Relaxed structures from a DFT study of Si on P's site at the Ga core of the Lomer edge dislocation in GaP (F-43m)

They can include metastable forms and reference structures, such as a clean host or a free molecule. Learned potentials proposed many of the starting structures, and made any amorphous part.

The defect in the dipole's cell (Ga280P279Si, net moment 1 μB), relaxed in r2SCAN:
560
Lattice="19.1433 -19.3605 -1.9294 19.1434 19.3605 1.9258 0 0 15.4207" pbc="T T T"
Ga 19.166 -17.299 -0.002
P 17.357 -15.87 -0.002
P 21.178 -15.943 -0.004
Ga 19.661 -11.777 -0.003
Ga 23.499 -11.828 -0.004
Ga 15.91 -11.67 -0.001
Ga 12.146 -11.505 0
P 25.494 -10.467 -0.003
P 21.599 -10.397 -0.004
P 10.207 -10.252 0
P 14.077 -10.259 -0.001
P 17.823 -10.339 -0.002
Ga 8.292 -6.411 0.001
Ga 12.125 -6.412 0
Ga 15.876 -6.309 -0.002
Ga 19.595 -6.223 -0.003
Ga 23.451 -6.214 -0.003
Ga 27.379 -6.131 -0.003
Ga 31.323 -6.128 -0.003
P 10.206 -5.159 0
P 6.459 -5.018 0.002
P 13.957 -5.02 -0.002
P 17.659 -4.839 -0.002
P 21.47 -4.828 -0.002
P 25.355 -4.773 -0.003
P 33.345 -4.771 -0.003
P 29.35 -4.658 -0.003
Ga 9.002 -1.198 -0.004
Ga 11.428 -1.188 -0.001
Ga 5.301 -0.784 0.001
Ga 15.091 -0.784 -0.002
Ga 1.46 -0.719 -0.007
Ga 18.946 -0.713 -0.002
Ga 22.83 -0.67 -0.002
Ga 35.868 -0.669 -0.003
Ga 26.781 -0.576 -0.002
Ga 31.918 -0.576 -0.003
P 18.78 -18.65 1.925
Ga 21.406 -14.563 1.915
Ga 17.585 -14.509 1.924
P 23.413 -13.209 1.935
P 19.547 -13.146 1.924
P 15.836 -12.995 1.926
Ga 10.207 -8.962 1.928
Ga 14.071 -8.966 1.926
Ga 17.827 -8.999 1.925
Ga 21.601 -9.005 1.922
Ga 25.486 -9.035 1.923
P 8.272 -7.702 1.928
P 12.141 -7.702 1.927
P 15.949 -7.624 1.926
P 19.692 -7.592 1.924
P 23.532 -7.617 1.924
P 27.417 -7.567 1.925
Ga 10.221 -3.881 1.928
Ga 6.57 -3.704 1.929
Ga 13.847 -3.713 1.926
Ga 17.467 -3.481 1.925
Ga 21.286 -3.453 1.925
Ga 25.223 -3.375 1.925
Ga 33.478 -3.372 1.925
Ga 29.351 -3.226 1.925
P 8.457 -2.428 1.929
P 11.969 -2.426 1.927
P 4.906 -2.127 1.928
P 15.5 -2.123 1.926
P 19.286 -2.063 1.926
P 23.144 -2.032 1.925
P 35.553 -2.032 1.924
P 27.151 -1.928 1.925
P 31.548 -1.928 1.925
Ga 7.906 1.839 1.929
Ga 12.558 1.848 1.927
Ga 3.915 2.005 1.927
Ga 16.533 2.017 1.926
Ga 20.39 2.06 1.926
Ga 24.174 2.119 1.926
Ga 34.523 2.119 1.924
Ga 27.699 2.575 1.925
Ga 30.998 2.575 1.925
P 10.243 2.975 1.927
Si 5.997 3.313 1.923
P 14.436 3.331 1.927
P 18.379 3.442 1.926
P 22.194 3.494 1.926
P 25.757 3.773 1.926
P 32.94 3.772 1.925
P 29.349 4.122 1.925
Ga 8.273 7.401 1.926
Ga 12.147 7.414 1.927
Ga 16.065 7.555 1.927
Ga 19.902 7.59 1.927
Ga 23.649 7.692 1.926
Ga 27.411 7.856 1.926
P 10.208 8.88 1.927
P 14.067 8.903 1.927
P 17.965 8.972 1.927
P 21.738 9.027 1.927
P 25.48 9.102 1.926
Ga 19.96 13.139 1.926
Ga 23.682 13.057 1.927
Ga 16.106 13.151 1.927
P 18.084 14.532 1.927
P 21.894 14.521 1.926
P 21.183 -15.924 3.85
Ga 19.659 -11.776 3.85
Ga 23.491 -11.809 3.85
P 7.416 0.494 3.849
Ga 19.169 -17.303 3.85
P 17.364 -15.869 3.853
Ga 15.909 -11.67 3.854
Ga 12.146 -11.505 3.855
P 25.494 -10.462 3.853
P 21.591 -10.388 3.855
P 10.207 -10.252 3.855
P 14.077 -10.259 3.854
P 17.822 -10.338 3.852
Ga 8.292 -6.411 3.855
Ga 12.125 -6.412 3.854
Ga 15.876 -6.309 3.853
Ga 19.595 -6.223 3.852
Ga 23.451 -6.213 3.851
Ga 27.379 -6.131 3.852
Ga 31.323 -6.127 3.852
P 10.206 -5.159 3.855
P 6.459 -5.018 3.855
P 13.958 -5.021 3.854
P 17.66 -4.839 3.852
P 21.47 -4.828 3.853
P 25.355 -4.772 3.852
P 33.345 -4.771 3.852
P 29.35 -4.658 3.852
Ga 9.003 -1.199 3.864
Ga 11.428 -1.187 3.856
Ga 5.304 -0.784 3.855
Ga 15.091 -0.784 3.854
Ga 1.461 -0.719 3.863
Ga 18.947 -0.713 3.854
Ga 22.831 -0.67 3.853
Ga 35.869 -0.668 3.852
Ga 26.781 -0.576 3.853
Ga 31.919 -0.575 3.852
P 12.992 0.52 3.852
P 3.487 0.655 3.852
P 16.898 0.669 3.854
P 20.771 0.714 3.854
P 24.656 0.786 3.853
P 34.041 0.786 3.852
P 28.228 1.295 3.853
P 30.469 1.295 3.853
Ga 10.209 4.452 3.854
Ga 6.171 4.694 3.854
Ga 14.266 4.716 3.854
Ga 18.163 4.809 3.854
Ga 21.975 4.854 3.854
Ga 25.659 5.094 3.853
Ga 33.043 5.093 3.852
Ga 29.35 5.368 3.853
P 8.259 5.976 3.869
P 12.172 5.969 3.855
P 16.155 6.159 3.855
P 20.017 6.223 3.854
P 23.722 6.368 3.854
P 27.418 6.574 3.854
P 31.283 6.574 3.853
Ga 10.21 10.324 3.853
Ga 14.073 10.334 3.854
Ga 17.958 10.361 3.854
Ga 21.733 10.367 3.854
Ga 25.487 10.395 3.854
P 16.026 11.747 3.854
P 23.611 11.74 3.854
P 12.141 11.797 3.854
P 19.866 11.77 3.854
Ga 18.269 15.909 3.854
Ga 22.082 15.879 3.854
P 20.263 17.296 3.853
P 18.784 -18.648 5.78
Ga 21.399 -14.558 5.777
Ga 17.584 -14.508 5.78
P 23.408 -13.208 5.778
P 19.544 -13.142 5.779
P 15.836 -12.994 5.782
Ga 10.207 -8.961 5.783
Ga 14.07 -8.966 5.782
Ga 17.826 -8.998 5.78
Ga 21.598 -8.999 5.78
Ga 25.485 -9.03 5.778
P 8.271 -7.702 5.782
P 12.141 -7.701 5.782
P 15.949 -7.624 5.781
P 19.69 -7.589 5.781
P 23.531 -7.615 5.78
P 27.418 -7.565 5.781
Ga 10.221 -3.883 5.782
Ga 6.572 -3.709 5.782
Ga 13.847 -3.713 5.782
Ga 17.468 -3.481 5.78
Ga 21.287 -3.453 5.78
Ga 25.223 -3.374 5.78
Ga 33.478 -3.372 5.78
Ga 29.351 -3.226 5.78
P 8.457 -2.434 5.793
P 11.969 -2.426 5.784
P 4.909 -2.129 5.783
P 15.501 -2.124 5.781
P 19.287 -2.063 5.781
P 23.144 -2.032 5.78
P 35.553 -2.032 5.779
P 27.151 -1.928 5.78
P 31.548 -1.928 5.78
Ga 7.844 1.819 5.778
Ga 12.549 1.836 5.781
Ga 3.884 2.005 5.775
Ga 16.528 2.016 5.781
Ga 20.388 2.06 5.781
Ga 24.174 2.119 5.781
Ga 34.527 2.119 5.779
Ga 27.7 2.576 5.781
Ga 31 2.575 5.78
P 10.205 2.979 5.78
P 5.986 3.329 5.798
P 14.424 3.33 5.782
P 18.375 3.442 5.782
P 22.193 3.494 5.781
P 25.757 3.772 5.781
P 32.943 3.772 5.78
P 29.35 4.122 5.781
Ga 8.281 7.417 5.781
Ga 12.148 7.415 5.782
Ga 16.065 7.555 5.782
Ga 19.902 7.59 5.782
Ga 23.649 7.692 5.781
Ga 27.411 7.856 5.781
P 10.214 8.888 5.787
P 14.068 8.903 5.782
P 17.965 8.972 5.782
P 21.738 9.027 5.782
P 25.48 9.102 5.781
Ga 19.96 13.139 5.782
Ga 23.682 13.057 5.781
Ga 16.106 13.151 5.782
P 18.085 14.532 5.781
P 21.894 14.521 5.782
Ga 19.169 -17.303 7.708
P 17.364 -15.868 7.708
P 21.182 -15.922 7.707
Ga 19.658 -11.775 7.707
Ga 23.494 -11.812 7.706
Ga 15.909 -11.67 7.709
Ga 12.146 -11.505 7.71
P 25.492 -10.461 7.707
P 21.594 -10.391 7.706
P 10.206 -10.251 7.71
P 14.076 -10.258 7.71
P 17.821 -10.337 7.708
Ga 8.293 -6.412 7.71
Ga 12.125 -6.412 7.709
Ga 15.876 -6.309 7.709
Ga 19.593 -6.22 7.707
Ga 23.451 -6.211 7.707
Ga 27.379 -6.129 7.708
Ga 31.325 -6.125 7.708
P 10.207 -5.161 7.71
P 6.458 -5.02 7.711
P 13.959 -5.022 7.709
P 17.659 -4.837 7.708
P 21.47 -4.827 7.708
P 25.355 -4.771 7.708
P 33.347 -4.769 7.708
P 29.35 -4.657 7.708
Ga 9.002 -1.187 7.715
Ga 11.424 -1.186 7.711
Ga 5.316 -0.792 7.711
Ga 15.092 -0.786 7.709
Ga 1.464 -0.717 7.71
Ga 18.947 -0.713 7.709
Ga 22.831 -0.67 7.708
Ga 35.87 -0.67 7.707
Ga 26.781 -0.576 7.708
Ga 31.92 -0.575 7.708
P 7.419 0.504 7.711
P 12.991 0.518 7.709
P 3.511 0.663 7.709
P 16.897 0.669 7.709
P 20.771 0.714 7.709
P 24.656 0.786 7.709
P 34.043 0.786 7.707
P 28.23 1.295 7.708
P 30.47 1.295 7.708
Ga 10.204 4.448 7.707
Ga 6.154 4.703 7.715
Ga 14.261 4.714 7.709
Ga 18.161 4.809 7.709
Ga 21.975 4.854 7.709
Ga 25.658 5.094 7.709
Ga 33.042 5.094 7.708
Ga 29.35 5.368 7.708
P 8.248 5.967 7.709
P 12.166 5.968 7.709
P 16.151 6.158 7.709
P 20.016 6.222 7.709
P 23.721 6.368 7.709
P 27.417 6.574 7.709
P 31.283 6.574 7.708
Ga 10.211 10.329 7.711
Ga 14.073 10.334 7.71
Ga 17.958 10.361 7.71
Ga 21.733 10.367 7.709
Ga 25.487 10.395 7.709
P 16.026 11.747 7.71
P 23.611 11.74 7.709
P 12.143 11.799 7.711
P 19.865 11.77 7.709
Ga 18.266 15.905 7.711
Ga 22.084 15.877 7.71
P 20.262 17.29 7.712
P 18.784 -18.647 9.637
Ga 21.399 -14.557 9.637
Ga 17.584 -14.508 9.637
P 23.408 -13.207 9.634
P 19.544 -13.142 9.635
P 15.836 -12.994 9.637
Ga 10.206 -8.961 9.638
Ga 14.07 -8.965 9.637
Ga 17.826 -8.998 9.636
Ga 21.598 -8.998 9.633
Ga 25.485 -9.03 9.636
P 8.271 -7.7 9.639
P 12.14 -7.701 9.638
P 15.949 -7.624 9.636
P 19.689 -7.589 9.634
P 23.531 -7.615 9.634
P 27.418 -7.565 9.634
Ga 10.215 -3.882 9.638
Ga 6.573 -3.711 9.639
Ga 13.845 -3.713 9.636
Ga 17.468 -3.481 9.636
Ga 21.287 -3.453 9.636
Ga 25.223 -3.374 9.636
Ga 33.479 -3.372 9.636
Ga 29.351 -3.226 9.636
P 8.455 -2.433 9.636
P 11.967 -2.429 9.636
P 4.911 -2.13 9.638
P 15.5 -2.124 9.636
P 19.287 -2.063 9.636
P 23.144 -2.032 9.636
P 35.555 -2.032 9.635
P 27.151 -1.928 9.636
P 31.549 -1.928 9.635
Ga 7.855 1.826 9.637
Ga 12.552 1.834 9.637
Ga 3.882 2.007 9.637
Ga 16.528 2.015 9.636
Ga 20.388 2.06 9.636
Ga 24.174 2.119 9.636
Ga 34.527 2.119 9.635
Ga 27.7 2.575 9.636
Ga 31 2.575 9.636
P 10.205 2.981 9.637
P 5.986 3.322 9.635
P 14.424 3.33 9.637
P 18.374 3.442 9.637
P 22.193 3.494 9.637
P 25.757 3.772 9.636
P 32.943 3.772 9.635
P 29.35 4.122 9.636
Ga 8.27 7.41 9.637
Ga 12.144 7.413 9.637
Ga 16.063 7.554 9.637
Ga 19.902 7.59 9.637
Ga 23.649 7.692 9.637
Ga 27.411 7.856 9.636
P 10.208 8.882 9.637
P 14.065 8.902 9.637
P 17.964 8.971 9.637
P 21.738 9.027 9.637
P 25.48 9.102 9.637
Ga 16.106 13.15 9.638
Ga 19.96 13.138 9.637
Ga 23.682 13.055 9.637
P 18.084 14.531 9.638
P 21.895 14.519 9.637
Ga 19.169 -17.303 11.566
P 17.364 -15.869 11.564
P 21.182 -15.923 11.564
Ga 19.659 -11.776 11.565
Ga 23.489 -11.807 11.562
Ga 15.909 -11.67 11.565
Ga 12.145 -11.505 11.565
P 25.494 -10.461 11.561
P 21.591 -10.386 11.558
P 10.206 -10.251 11.566
P 14.076 -10.259 11.565
P 17.821 -10.338 11.564
Ga 8.293 -6.411 11.568
Ga 12.125 -6.411 11.566
Ga 15.877 -6.309 11.564
Ga 19.595 -6.223 11.563
Ga 23.451 -6.213 11.563
Ga 27.379 -6.131 11.563
Ga 31.323 -6.128 11.563
P 10.206 -5.16 11.565
P 6.459 -5.019 11.568
P 13.959 -5.022 11.564
P 17.66 -4.839 11.564
P 21.47 -4.828 11.563
P 25.355 -4.772 11.563
P 33.345 -4.771 11.563
P 29.35 -4.658 11.563
Ga 9.001 -1.188 11.56
Ga 11.424 -1.187 11.562
Ga 5.315 -0.792 11.565
Ga 15.092 -0.786 11.564
Ga 1.463 -0.717 11.566
Ga 18.946 -0.713 11.564
Ga 22.83 -0.67 11.564
Ga 35.87 -0.669 11.563
Ga 26.781 -0.576 11.563
Ga 31.919 -0.575 11.563
P 7.418 0.504 11.562
P 12.991 0.518 11.565
P 3.511 0.663 11.565
P 16.897 0.669 11.564
P 20.771 0.714 11.564
P 24.656 0.786 11.564
P 34.043 0.786 11.562
P 28.229 1.295 11.563
P 30.47 1.295 11.563
Ga 10.203 4.448 11.567
Ga 6.154 4.704 11.556
Ga 14.261 4.714 11.565
Ga 18.161 4.809 11.564
Ga 21.974 4.854 11.564
Ga 25.658 5.094 11.564
Ga 33.042 5.094 11.563
Ga 29.35 5.368 11.563
P 8.248 5.967 11.564
P 12.166 5.968 11.565
P 16.151 6.158 11.565
P 20.016 6.222 11.564
P 23.721 6.368 11.564
P 27.417 6.574 11.564
P 31.283 6.574 11.563
Ga 10.211 10.328 11.563
Ga 14.073 10.333 11.564
Ga 17.958 10.36 11.564
Ga 21.733 10.367 11.565
Ga 25.488 10.395 11.565
P 16.026 11.745 11.564
P 23.611 11.74 11.565
P 12.143 11.799 11.563
P 19.865 11.769 11.564
Ga 18.268 15.907 11.564
Ga 22.086 15.876 11.564
P 20.268 17.294 11.564
P 18.779 -18.65 13.492
Ga 21.406 -14.563 13.499
Ga 17.585 -14.509 13.493
P 23.411 -13.206 13.475
P 19.547 -13.146 13.491
P 15.836 -12.994 13.492
Ga 10.207 -8.962 13.494
Ga 14.07 -8.966 13.493
Ga 17.827 -8.999 13.492
Ga 21.601 -9.005 13.491
Ga 25.486 -9.035 13.492
P 8.271 -7.702 13.494
P 12.141 -7.702 13.493
P 15.949 -7.624 13.492
P 19.692 -7.592 13.491
P 23.532 -7.617 13.49
P 27.417 -7.567 13.49
Ga 10.222 -3.882 13.495
Ga 6.571 -3.707 13.497
Ga 13.847 -3.713 13.49
Ga 17.468 -3.482 13.491
Ga 21.287 -3.453 13.491
Ga 25.223 -3.375 13.491
Ga 33.477 -3.373 13.49
Ga 29.351 -3.226 13.491
P 8.457 -2.433 13.483
P 11.969 -2.426 13.491
P 4.908 -2.128 13.493
P 15.501 -2.123 13.492
P 19.287 -2.063 13.491
P 23.144 -2.033 13.491
P 35.553 -2.033 13.49
P 27.151 -1.928 13.491
P 31.548 -1.928 13.49
Ga 7.843 1.82 13.496
Ga 12.548 1.836 13.493
Ga 3.884 2.006 13.499
Ga 16.528 2.016 13.492
Ga 20.388 2.06 13.492
Ga 24.174 2.119 13.492
Ga 34.527 2.119 13.49
Ga 27.7 2.576 13.491
Ga 31 2.575 13.491
P 10.204 2.98 13.494
P 5.985 3.33 13.473
P 14.424 3.33 13.493
P 18.374 3.442 13.492
P 22.193 3.494 13.492
P 25.757 3.773 13.491
P 32.943 3.772 13.491
P 29.35 4.122 13.491
Ga 8.281 7.417 13.492
Ga 12.147 7.415 13.493
Ga 16.065 7.555 13.492
Ga 19.902 7.59 13.492
Ga 23.649 7.692 13.492
Ga 27.411 7.856 13.491
P 10.214 8.888 13.487
P 14.067 8.903 13.492
P 17.965 8.971 13.492
P 21.738 9.027 13.492
P 25.48 9.102 13.492
Ga 16.105 13.149 13.492
Ga 19.96 13.138 13.492
Ga 23.682 13.055 13.493
P 18.084 14.53 13.491
P 21.895 14.519 13.491
P 7.413 0.494 15.423
P 12.991 0.52 15.422
P 3.486 0.655 15.422
P 16.898 0.669 15.419
P 20.771 0.714 15.419
P 24.656 0.786 15.419
P 34.04 0.785 15.417
P 28.228 1.295 15.418
P 30.469 1.294 15.418
Ga 10.208 4.452 15.421
Ga 6.167 4.696 15.418
Ga 14.265 4.715 15.42
Ga 18.163 4.809 15.42
Ga 21.975 4.854 15.419
Ga 25.659 5.094 15.419
Ga 33.042 5.093 15.418
Ga 29.35 5.368 15.418
P 8.258 5.976 15.404
P 12.172 5.969 15.419
P 16.155 6.159 15.419
P 20.017 6.223 15.419
P 23.722 6.368 15.419
P 27.418 6.574 15.419
P 31.283 6.574 15.418
Ga 10.21 10.324 15.42
Ga 14.073 10.334 15.42
Ga 17.958 10.361 15.42
Ga 21.733 10.367 15.42
Ga 25.487 10.395 15.42
P 16.026 11.746 15.42
P 23.611 11.74 15.421
P 12.141 11.797 15.42
P 19.865 11.77 15.42
Ga 18.266 15.905 15.417
Ga 22.083 15.877 15.418
P 20.261 17.29 15.415
